Calculated properties

interstitial O atom near the interface of Al2O3 with Al0.25Ga0.75N(0001), 5.9 Å into the Al0.25Ga0.75N from interface 1, the Ga face, (0001), of Al0.25Ga0.75N against Al2O3, bonded to 1 Al + 3 Ga at charge +2, bonded to 1 Al + 2 Ga at charge -2 | TASK (remark: one site in one model; shallow levels aren't counted; includes a wider rearrangement of the stack; the defect moves or rebonds away from this site; its depth differs with its charge) | stable charge state q at EF = EV (Al0.25Ga0.75N): 2 e | stable defect charge state at EF = EC of Al0.25Ga0.75N: -2 e